Task: estimate the revM11 result for GeSi5 (space group P2/m, no. 10).
Answer: computed VBM–CBM gap 4.74 eV